DFT results

compound, case, theory, remark, ¹⁷O QCC (C_Q) [MHz]
amorphous InGaZnO4 of low density (5.24 g/cm³), "O atom (bonded to 1 In, 1 Ga and 2 Zn; 3.48 Å from the defect) at interstitial H (charge +1; as a hydroxyl; nearest metals Ga at 2.5 Å, Ga at 2.6 Å, Zn at 2.6 Å, In at 2.7 Å and Ga at 2.9 Å)", LAK on r²SCAN geometries, "such values missed their lab check; a learned potential made the glass; the sign means little, as η is near 1", 3.04
amorphous In-Ga-Zn oxide (In:Ga:Zn = 5:1:6), "O atom (bonded to 2 In and 2 Zn at 2.02 to 2.25 Å), defect-free, quenched sample 1", LAK on r²SCAN geometries, such values missed their lab check; a learned potential made the glass, -2.12